Computed values

formula & case & functional & remark & shortest cell edge in the pseudocubic setting [angstrom] & intermediate pseudocubic lattice constant [angstrom] & longest edge of the pseudocubic cell [angstrom] \\
\hline
tetragonal (P42/nmc) HfO2 with Li on 6.25% of the cation sites and compensating vacancies on 4.69% of the O sites & stress-free, one quasi-random Hf30Li2O61 cell & DFT-LDA & not checked against measurements; the tetragonal cell is distorted, and is tetragonal only on average & 5.029 & 5.041 & 5.050 \\
monoclinic (P21/c) ZrO2 with La on 6.25% and Sc on 6.25% of cation sites and compensating vacancies on 3.12% of O sites & stress-free, one quasi-random Zr28La2Sc2O62 cell & r2SCAN+rVV10 & not checked against measurements & 5.160 & 5.235 & 5.300 \\
tetragonal polymorph of Hf0.5Zr0.5O2 (P42/nmc) with 6.25% of its cation sites taken by Mg and 12.5% by Ta & stress-free, one quasi-random Hf13Zr13Ta4Mg2O64 cell & DFT-LDA & not checked against measurements; the tetragonal cell is distorted, and is tetragonal only on average & 4.999 & 5.015 & 5.112 \\
antipolar orthorhombic (Pbca) Hf0.5Zr0.5O2 with Se on 3.12% of the anion sites & stress-free, one quasi-random Hf16Zr16O62Se2 cell & r2SCAN meta-GGA & not checked against measurements & 5.077 & 5.111 & 5.292 \\
Sc/P-codoped HfO2 in the antipolar Pbca phase, 9.38 cation% Sc and 9.38 cation% P & stress-free, one quasi-random Hf26Sc3P3O64 cell & r2SCAN meta-GGA & not checked against measurements & 5.037 & 5.084 & 5.228 \\
Sc:HfO2 in the antipolar Pbca phase, 12.5 cation% Sc, with compensating V_O on 3.12% of O sites & clamped to the polar phase's (111) plane at +2% biaxial strain, in its own lowest orientation, one quasi-random Hf28Sc4O62 cell & r2SCAN+rVV10 & not checked against measurements & 5.072 & 5.084 & 5.248 \\
Si/Ce-codoped ZrO2 in the antipolar Pbca phase, 6.25 cation% Si and 6.25 cation% Ce & stress-free, one quasi-random Zr28Si2Ce2O64 cell & DFT-LDA & not checked against measurements & 5.004 & 5.054 & 5.205 \\
O-deficient, Pr-doped monoclinic HfO2 (P21/c), 18.8% of cation sites holding Pr and 4.69% of O sites empty for charge neutrality & stress-free, one quasi-random Hf26Pr6O61 cell & r2SCAN+rVV10 & not checked against measurements & 5.190 & 5.248 & 5.326 \\
charge-compensated Ga-doped tetragonal Hf0.75Zr0.25O2 (P42/nmc) with Ga on 12.5% of cation sites and vacancies on 3.12% of O sites & stress-free, one quasi-random Hf21Zr7Ga4O62 cell & DFT-LDA & not checked against measurements; the tetragonal cell is distorted, and is tetragonal only on average & 4.991 & 5.032 & 5.069 \\
tetragonal (P42/nmc) Hf0.5Zr0.5O2 with C on 3.12% of the anion sites and compensating vacancies on 3.12% of the O sites & stress-free, one quasi-random Hf16Zr16C2O60 cell & DFT-LDA & not checked against measurements & 5.030 & 5.036 & 5.071 \\
polar orthorhombic Hf0.5Zr0.5O2 (space group 29) with cation-site Zn at 3.12% and compensating O vacancies on 1.56% of the O sublattice & clamped to the polar phase's (001) plane at 0% biaxial strain, in its own lowest orientation, one quasi-random Zr16Hf15ZnO63 cell & r2SCAN+rVV10 & not checked against measurements & 5.038 & 5.076 & 5.243 \\
antipolar orthorhombic (Pbca) Hf0.5Zr0.5O2 with Gd on 12.5% of the cation sites and compensating vacancies on 3.12% of the O sites & clamped to the polar phase's (111) plane at -2% biaxial strain, in its own lowest orientation, one quasi-random Hf14Zr14Gd4O62 cell & r2SCAN+rVV10 & not checked against measurements & 5.067 & 5.110 & 5.201 \\